First-principles data

| formula | symmetry | theory | result | measured |
|---|---|---|---|---|
| GeTe | Pnma, No. 62 | rVV10 | mass density 5.703 g/cm³; average nearest-neighbor distance 2.893 angstrom; a-axis lattice constant 12.32 angstrom; b-axis lattice constant 4.281 angstrom; c 4.420 angstrom; mean bond length between the Te site and its 3 nearest neighbours 2.900 angstrom | GeTe (rhombohedral, R3m): density = 6.18 g/cm³ (300 K) |
| silver aluminum sulfide AgAl₂S₄ | I4/mmm, No. 139 | DFT-PBE | mass density 3.138 g/cm³; average nearest-neighbor distance 2.254 angstrom; a-axis lattice constant 4.842 angstrom; c 13.09 angstrom; mean first-shell distance at the Al site 2.128 angstrom | - |